First-principles data

## ordered inverse spinel zinc orthostannate (P4122, No. 91), Mg substitutional on Sn (Mg_Sn)
HSE06 hybrid DFT results
d_min(Mg–O), q = -2: 2.04 Å
Mg dopant offset from the lattice site at q = -2: 0.02 Å